Simulation summary

- MgBi4O8 (P-1), -1% biaxial strain in the (001) plane: DFT (PBEsol) V/N 14.9 Å³/atom